Simulation summary

AlInGa₄As₆ (#8) by LDA => calculated band gap 0.45 eV
half-Heusler titanium nickel tin(1 1 0) surface (#216), film thickness 6.2 Å by PBE (remark: doubtful: it includes the strain energy of another functional's geometry) => surface energy 1.80 J/m2
rock-salt tin selenide (#225) by PET-MAD-S 1.6 (machine-learned potential) => shear modulus (Hill average) 26.06 GPa, Young's modulus (Hill average) 66.64 GPa, elastic constant C11 118.0 GPa, elastic constant C12 16.21 GPa, elastic constant C44 16.07 GPa, Poisson's ratio (Hill average) 0.279; vs observed: SnSe (α, Pnma): shear modulus = 16 GPa, Young's modulus = 39 GPa, Poisson's ratio = 0.22
TiTaNbC₃ (#156), neutral vacant titanium site (Va_Ti), 24-site supercell, all Δμ = 0 relative to the elemental phases by revPBE (remark: doubtful: it includes the strain energy of another functional's geometry) => formation energy 6.27 eV